tetragonal NbO(PO4)
functional: HSE06
theoretical band gap: 5.0 eV

Sc2Co3Ge5 [#15]
functional: r2SCAN
theoretical band gap: 0.0 eV